{"formula": "orthorhombic Cd4STe3", "sg": "Pmm2", "xc": "PBEsol", "bulk modulus B_0 [GPa]": 45}
{"formula": "trigonal Co7Pd3", "sg": "P3m1", "xc": "MEAM (force field)", "bulk modulus B_0 [GPa]": 233}